First-principles data

Within r2SCAN+D3(BJ), TiNbMo₂S₈ (P6̄m2) is found to have a density of states within about 0.4 eV of the Fermi energy of 0.309 states/eV per atom.
Sc₂ZrAs₃ (I4/mmm) was studied in HSE (remark: doubtful: it includes the strain energy of another functional's geometry), where its formation energy from the elements equals -1.52 eV atom⁻¹.